YbBr₂ (space group No. 61), bromine-site chlorine (4-fold site), sublattice concentration 1/16
functional: HSE06
remark: doubtful: two programs disagree under PBEsol
lattice parameter a: 7.132 Å
lattice parameter b: 13.97 Å
lattice constant c: 7.363 Å
mean dopant–neighbour distance over the 4 closest atoms: 2.987 Å

BaCu₂O₂ (space group No. 141), oxygen-site arsenic, sublattice concentration 1/12
functional: DD-r2SCANH
remark: doubtful
theoretical maximum gap around the Fermi energy: 1.452 eV

cubic RbNiF₃ (space group No. 221)
functional: HSE06
theoretical maximum gap around the Fermi energy: 6.139 eV
theoretical E_LUMO − E_HOMO: 6.139 eV
largest local spin magnetic moment μ_spin: 1.794 μ_B

RhCoZnSn (space group F-43m)
functional: PBEsol
lattice parameter a: 6.065 Å
density: 10.30 g/cc
average nearest-neighbour interatomic distance: 2.626 Å
minimum distance between any two atoms: 2.626 Å

Cs₂NaVO₄ (space group No. 11)
functional: r2SCAN
theoretical band gap: 4.37 eV

Mn6Co5Pt (space group Immm), neutral Co vacancy (site 1 of 3), 24-atom cell
functional: PBEsol+DMFT
largest long-lived d-shell local moment in the paramagnetic state: 3.467 μ_B
max. d-shell μ_inst: 3.646 μ_B

VMnRuZn (space group No. 216)
functional: MACE-MPA-0 (machine-learned potential)
ΔEf: -0.14 eV/atom

ordered Hg₀.₅Zn₀.₅S₀.₅Te₀.₅ (space group No. 3), tellurium-site bismuth (next to 1 Hg and 3 Zn), sublattice concentration 1/6
functional: SOGGA
theoretical maximum gap around the Fermi energy: 0.248 eV
theoretical E_LUMO − E_HOMO: 0.000 eV